DFT results

[r2SCAN+rVV10] clean TiN(100) surface, reaction [C3H7O]* + MoO2Cl2 → Cl* + [C3H7O]MoO2Cl at a full inhibitor layer of isopropanol (bound by iPrOH → C3H7O* + ½ H2; 5.0 per nm²), 1.78 nm² supercell (remark: not checked against measurements; in the adsorbed product the ligand only bridges to the surface): reaction energy (from the separated reactants to the adsorbed products) = -0.29 eV
[transition-state theory on ωB97M-V//r2SCAN+rVV10] a-HfO2 (6.7 OH/nm²) after dissociative adsorption of WCl5 into WCl4* and Cl*, reaction WCl4* + H2 → WHCl3* + HCl, 1.19 nm² surface unit cell, gas-phase pressure of 10 Pa (remark: not checked against measurements; one patch of a glass that a learned potential made): log10 of the net rate per site in s⁻¹, ignoring competing reactions (150 °C) = -13.9, log10 of the net rate per site in s⁻¹, ignoring competing reactions (250 °C) = -10.8, log10 of the net rate per site in s⁻¹, ignoring competing reactions (350 °C) = -8.6, log10 of the net rate per site in s⁻¹, ignoring competing reactions (450 °C) = -7.1
[transition-state theory on r2SCAN+rVV10] α-cristobalite SiO2(101) with 4.9 OCH3 per nm², reaction HfCl4 → HfCl3* + Cl* (opening one of the surface's Si-O bonds), 1.63 nm² cell, gas at 10 Pa (remark: this method missed its lab check on sticking probabilities; a higher saddle may lie on the way; the product can fall back, so it assumes a further step that takes 1 s; with estimated vibrations): log10 of the net rate per site in s⁻¹, ignoring competing reactions (150 °C) = -20.3, log10 of the net rate per site in s⁻¹, ignoring competing reactions (250 °C) = -19.3, log10 of the net rate per site in s⁻¹, ignoring competing reactions (350 °C) = -18.6, log10 of the net rate per site in s⁻¹, ignoring competing reactions (450 °C) = -18.1
[transition-state theory on r2SCAN+rVV10] (0001)-oriented Ru with a (2×2) superstructure of hcp-bound O (one O per four surface Ru atoms), (cyclopentadienyl)tris(dimethylamido)hafnium adsorbed, 1.01 nm² surface unit cell, gas-phase pressure of 10 Pa (remark: not checked against measurements; crowded by its periodic images; the adsorbed molecule has a nearly broken bond): log10 of the equilibrium fractional coverage by the intact molecule, ignoring reactions (250 °C) = 0.0
[r2SCAN+rVV10] bare W(110), Mo(CO)6 adsorbed on a full inhibitor layer of trichloro(propyl)silane (bound by Si(nPr)Cl3 → SiC3H7* + 3 Cl*; 1.3 per nm²), less one molecule per cell,, 1.48 nm² cell (remark: the adsorbed molecule has taken so much charge that it has all but reacted): shortest distance from the molecule's Mo to the surface's W = 2.73 Å
[optB88-vdW//r2SCAN+rVV10] bare (111) face of copper, reaction Ru(tmm)(CO)3 → Ru(tmm)(CO)2* + CO* (Ru(tmm)(CO)3 = tricarbonyl(trimethylenemethane)ruthenium) at a full inhibitor layer of isopropanol (bound by iPrOH → C3H7O* + ½ H2; 3.4 per nm²), less one molecule per cell,, 1.48 nm² supercell (remark: not checked against measurements; the inhibitors move aside, over an unknown barrier; the top may be a constrained point on the way into the layer): transition-state energy (relative to the separated reactants) = 0.12 eV, shift of the transition-state energy by the inhibitor (inhibited less uninhibited surface, each at its best site) = 0.16 eV